silicon (100) (clean p(2×2) asymmetric-dimer starting surface, HBr uptake 1.7 nm⁻²), recoil ejection of Br from the surface, momentum imparted along the outward normal to the topmost atom, Br, held to the surface by 1 Br-Si bond, 1.18 nm² surface cell at 0 K by r²SCAN → length of the Br-Si bond anchoring it to the surface prior to recoil 2.25 angstrom, net Bader charge of the kicked bromine atom prior to recoil -0.67 e